Compound, Space group, Theory, Average of the 6 shortest interatomic distances from the Ta site [Å]
TiTaCN, Cm, DFT-PBEsol, 2.186
tantalum(V) oxide, C2/m, DFT-PBEsol, 1.991
lithium metatantalate, C2/c, DFT-PBE, 2.002
GaTaS2Se2, P2/m, PBE+D3(BJ), 2.501
TaTiV2O8, Cm, DFT-PBEsol, 1.988
Ta6CN5, P2/m, DFT (r2SCAN), 2.212